When Ni substituting for Bi (next to 3 S) in Bi3Te2S in P-3m1 (1 in 18) is calculated with r2SCAN+rVV10 (remark: doubtful: the moment doesn't fit the electron count, so bands are partly filled on this k-mesh), the total spin moment per cell is 1.222 μ_B and the largest local magnetic moment (spin contribution) is 1.393 μ_B.
When V substituting for Ti in LiNbO3-type ZnTiO3 in R3c (1 in 8) is calculated with PBEsol, the total spin moment per cell is 1 μ_B and the largest local magnetic moment (spin contribution) is 0.759 μ_B.
When a substitutional Ti impurity at the Pu site in hexagonal plutonium(III) chloride (PuCl3) in P63/m, No. 176 (substitution level 1/6) is calculated with PBEsol+SOC, the total spin moment per cell is 24.36 μ_B, the largest local magnetic moment (spin contribution) is 4.753 μ_B and the maximum absolute m_orb over all atomic sites is 3.289 μ_B.
We ran rev-vdW-DF2+U on a substitutional Cu impurity at the Ca site in ilmenite-type calcium metastannate (substitution level 1/8) and found that its total spin moment per cell is 0.998 μ_B and its largest local magnetic moment (spin contribution) is 0.515 μ_B.
When a substitutional Sb impurity at the Se site (site 4 of 7) in trigonal Ga5Al3TeSe7 in P3m1, No. 156 (doped with 3.57% antimony) is calculated with HSE06+D3(BJ) (remark: doubtful), the total spin moment per cell is 1 μ_B.
We ran M06-SX on a substitutional Cd impurity at the Ga site (site 2 of 3) in monoclinic AgInGa4Te8 in C2, No. 5 (doped with 25% cadmium) (remark: doubtful: a missing or small moment may come from starting with too little spin, or none) and found that its total spin moment per cell is 0.000 μ_B and its largest local magnetic moment (spin contribution) is 0.000 μ_B.
We ran r2SCAN+D3(BJ) on a neutral Sc monovacancy (site 3 of 3) in monoclinic Mg2Sc3GaO8 in Cm, No. 8 (periodic cell with 28 atoms) and found that its total spin moment per cell is 3 μ_B and its largest local magnetic moment (spin contribution) is 0.670 μ_B.
We ran r²SCAN on a substitutional W impurity at the Pb site in rock-salt lead monotelluride in Fm-3m, No. 225 (substitution level 1/16) and found that its total spin moment per cell is 4 μ_B and its largest local magnetic moment (spin contribution) is 2.652 μ_B.
When Ge substituting for P in Li5PS in P4/mmm (1 in 8) is calculated with r2SCAN+D3(BJ)-ATM (remark: doubtful), the total spin moment per cell is 0.259 μ_B and the largest local magnetic moment (spin contribution) is 0.065 μ_B.
When a substitutional vanadium impurity at the Ta site (site 1 of 2) in 4Hb-tantalum disulphide (substitution level 1/12) is calculated with HISS (remark: doubtful: the cells may be in different spin or electronic states, so their differences needn't come from the stated change), the total spin moment per cell is 2.507 μ_B.
We ran r2SCAN+rVV10 on a substitutional Co impurity at the Ti site in geikielite (magnesium titanium trioxide) in R-3, No. 148 (substitution level 1/8) and found that its total spin moment per cell is 5 μ_B and its largest local magnetic moment (spin contribution) is 3.188 μ_B.
When Mg substituting for Al (next to 4 P) in InAl3P3Sb in R3m (1 in 12) is calculated with r²SCAN (remark: doubtful: the moment doesn't fit the electron count, so bands are partly filled on this k-mesh), the total spin moment per cell is 0.556 μ_B and the largest local magnetic moment (spin contribution) is 0.068 μ_B.
When a substitutional Bi impurity at the Se site (site 1 of 3) in rhombohedral Be2Zn5S4Se3 in R3m, No. 160 (substitution level 1/9) is calculated with r2SCAN+rVV10 (remark: doubtful: the moment doesn't fit the electron count, so bands are partly filled on this k-mesh), the total spin moment per cell is 0.750 μ_B and the largest local magnetic moment (spin contribution) is 0.132 μ_B.
When Cu substituting for Ni in MgCeNi4 in F-43m (1 in 32) is calculated with r²SCAN (remark: doubtful), the total spin moment per cell is 0.450 μ_B and the largest local magnetic moment (spin contribution) is 0.102 μ_B.
We ran PBEsol+SOC on a neutral Ga monovacancy (site 3 of 4) in monoclinic Ga4Al2N5P in Cm, No. 8 (periodic cell with 36 atoms) (remark: doubtful) and found that its total spin moment per cell is 1.038 μ_B.
When orthorhombic MnHg7S8 in Fmm2, No. 42 (two solute atoms near each other) is calculated with r2SCAN+rVV10, the total spin moment per cell is 9.926 μ_B, the largest local magnetic moment (spin contribution) is 4.314 μ_B and the energy change ΔE on forming the pair from isolated defects is 0.019 eV.
When Ni substituting for Cu in Cu2CdSnTe4 in I-42m (1 in 8) is calculated with r²SCAN (remark: doubtful: the moment doesn't fit the electron count, so bands are partly filled on this k-mesh), the total spin moment per cell is 0.778 μ_B and the largest local magnetic moment (spin contribution) is 0.567 μ_B.
When the neutral Sb self-interstitial in trigonal BaIrSbO6 in P312, No. 149 (periodic cell with 27 atoms) is calculated with r²SCAN, the total spin moment per cell is 1 μ_B and the largest local magnetic moment (spin contribution) is 0.283 μ_B.
We ran PBEsol on a neutral H monovacancy in antiperovskite Na3TeH (periodic cell with 40 atoms) and found that its total spin moment per cell is 1 μ_B and its largest local magnetic moment (spin contribution) is 0.018 μ_B.
We ran r²SCAN on a substitutional As impurity at the S site (next to 2 La, 3 Tl and 1 Y) in monoclinic LaYTl2S4 in P2/m, No. 10 (substitution level 1/16) and found that its total spin moment per cell is 1 μ_B and its largest local magnetic moment (spin contribution) is 0.369 μ_B.
When Br substituting for S (site 5 of 6) in anorpiment (As2S3) in P-1 (1 in 24) is calculated with LDA, the total spin moment per cell is 1 μ_B and the largest local magnetic moment (spin contribution) is 0.576 μ_B.
When a substitutional Al impurity at the In site in rhombohedral InFeB2O6 in R-3, No. 148 (substitution level 1/4) is calculated with r²SCAN (remark: not the ground state), the total spin moment per cell is 20 μ_B and the largest local magnetic moment (spin contribution) is 4.146 μ_B.
When neutral Hg on the Se site (site 2 of 2) in trigonal Hg3SeTe2 in P3m1, No. 156 (periodic cell with 36 atoms) is calculated with HSE06 (remark: doubtful), the total spin moment per cell is 0.000 μ_B.
We ran r²SCAN on a substitutional Sn impurity at the Bi site in a sheet of SiBiTe3 (doped with 16.7% tin) (remark: doubtful) and found that its total spin moment per cell is 0.500 μ_B and its largest local magnetic moment (spin contribution) is 0.074 μ_B.